{"formula": "Ni₂InSn", "sg": "Fm3̄m", "xc": "PBE", "cell parameter a [angstrom]": 6.332, "density ρ [g/cm3]": 9.183, "⟨d_NN⟩ [angstrom]": 2.742, "d_min(In–first shell) [angstrom]": 2.742, "maximum distance from In to its first-shell neighbors [angstrom]": 2.742}
{"formula": "V2Ni", "sg": "Fm-3m", "case": "at 3 GPa", "xc": "PET-OMat-S (machine-learned potential)", "remark": "without LO-TO splitting", "highest optical phonon frequency at Γ [1/cm]": 236}